r2SCAN meta-GGA gives AgCuPtF6 in P42nm (remark: has imaginary modes) a most imaginary phonon frequency of -13 cm-1 and a highest phonon frequency of 522 cm-1.
r2SCAN meta-GGA predicts that pyrochlore bismuth tin oxide (remark: has imaginary modes) has a most imaginary phonon frequency of -77 cm-1 and a highest phonon frequency of 731 cm-1.
r2SCAN meta-GGA gives monoclinic calcium samarium oxyborate in Cm (remark: has imaginary modes) a most imaginary phonon frequency of -26 cm-1, a highest phonon frequency of 1361 cm-1 and a highest longitudinal phonon frequency at gamma of 1360 cm-1.
r2SCAN meta-GGA predicts that monoclinic Sr<sub>2</sub>BiSbO<sub>6</sub> in C2/m (remark: has imaginary modes) has a most imaginary phonon frequency of -80 cm-1 and a highest phonon frequency of 692 cm-1.
r2SCAN meta-GGA predicts that monoclinic Ag<sub>2</sub>CuF<sub>4</sub> in C2/m (remark: has imaginary modes) has a most imaginary phonon frequency of -79 cm-1, a highest phonon frequency of 621 cm-1 and a highest longitudinal phonon frequency at gamma of 621 cm-1.
r2SCAN+rVV10 gives antiperovskite Ba<sub>3</sub>SnO in Pm-3m (remark: has imaginary modes) a most imaginary phonon frequency of -12 cm-1.
r2SCAN+rVV10 predicts that BaAcAgS3 in Cmcm (remark: has imaginary modes) has a most imaginary phonon frequency of -27 cm-1 and a highest phonon frequency of 272 cm-1.
r2SCAN+rVV10 predicts that trigonal TlYCdCl<sub>6</sub> in P-31c (remark: has imaginary modes) has a most imaginary phonon frequency of -9 cm-1 and a highest phonon frequency of 292 cm-1.
r2SCAN meta-GGA gives BaCa2PtO5 in Immm (remark: has imaginary modes) a most imaginary phonon frequency of -332 cm-1, a highest phonon frequency of 926 cm-1 and a highest longitudinal phonon frequency at gamma of 818 cm-1.
r2SCAN+U gives orthorhombic CrMoO<sub>4</sub> in Cmmm (remark: has imaginary modes) a most imaginary phonon frequency of -44 cm-1.
r2SCAN+rVV10 predicts that simple cubic elemental bismuth in Pm-3m (remark: has imaginary modes) has a most imaginary phonon frequency of -96 cm-1 and a highest phonon frequency of 90 cm-1.
r2SCAN meta-GGA predicts that trigonal K<sub>3</sub>AgCr<sub>2</sub>O<sub>8</sub> in P-3m1 (remark: has imaginary modes) has a most imaginary phonon frequency of -39 cm-1, a highest phonon frequency of 1025 cm-1 and a highest longitudinal phonon frequency at gamma of 1025 cm-1.
r2SCAN meta-GGA predicts that tetragonal Sr<sub>4</sub>Hf<sub>3</sub>O<sub>10</sub> in I4/mmm (remark: has imaginary modes) has a most imaginary phonon frequency of -167 cm-1 and a highest phonon frequency of 868 cm-1.
r2SCAN+rVV10 predicts that orthorhombic BaLaAgS<sub>3</sub> in Cmcm (remark: has imaginary modes) has a most imaginary phonon frequency of -16 cm-1, a highest phonon frequency of 283 cm-1 and a highest longitudinal phonon frequency at gamma of 283 cm-1.
r2SCAN meta-GGA gives AgBa2CuF2Te2 in #115 (remark: has imaginary modes) a most imaginary phonon frequency of -20 cm-1, a highest phonon frequency of 319 cm-1 and a highest longitudinal phonon frequency at gamma of 319 cm-1.
r2SCAN meta-GGA predicts that cubic K<sub>2</sub>NiFe(CN)<sub>6</sub> in Fm-3m (remark: has imaginary modes) has a most imaginary phonon frequency of -71 cm-1 and a highest phonon frequency of 2207 cm-1.
r2SCAN meta-GGA gives tetragonal Y<sub>3</sub>PN<sub>5</sub> in I4/mcm (remark: has imaginary modes) a most imaginary phonon frequency of -111 cm-1 and a highest phonon frequency of 981 cm-1.
r2SCAN+rVV10 gives orthorhombic AgBiSbS<sub>4</sub> in Imma (remark: has imaginary modes) a most imaginary phonon frequency of -140 cm-1 and a highest phonon frequency of 303 cm-1.
r2SCAN+rVV10 gives tetragonal Sr<sub>5</sub>As<sub>3</sub>F in I4/mcm (remark: has imaginary modes) a most imaginary phonon frequency of -24 cm-1, a highest phonon frequency of 329 cm-1 and a highest longitudinal phonon frequency at gamma of 327 cm-1.
r2SCAN meta-GGA gives ReO3-type uranic oxide (remark: has imaginary modes) a most imaginary phonon frequency of -298 cm-1, a highest phonon frequency of 861 cm-1 and a highest longitudinal phonon frequency at gamma of 798 cm-1.
r2SCAN meta-GGA gives LaAlGeO5 in C2/c (remark: has imaginary modes) a most imaginary phonon frequency of -11 cm-1, a highest phonon frequency of 847 cm-1 and a highest longitudinal phonon frequency at gamma of 847 cm-1.
r2SCAN+U gives monoclinic BaTi<sub>6</sub>O<sub>12</sub> in C2/m (remark: has imaginary modes) a most imaginary phonon frequency of -391 cm-1.
r2SCAN+rVV10 gives Ag4BiF7 in C2/m (remark: has imaginary modes) a most imaginary phonon frequency of -149 cm-1, a highest phonon frequency of 583 cm-1 and a highest longitudinal phonon frequency at gamma of 467 cm-1.
r2SCAN meta-GGA predicts that orthorhombic BaSbO<sub>2</sub>F in Cmcm (remark: has imaginary modes) has a most imaginary phonon frequency of -51 cm-1, a highest phonon frequency of 676 cm-1 and a highest longitudinal phonon frequency at gamma of 676 cm-1.